DFT results

AlB2N3 (Cmcm) was studied in HSE06@PBE, where its calculated VBM–CBM gap equals 4.11 eV.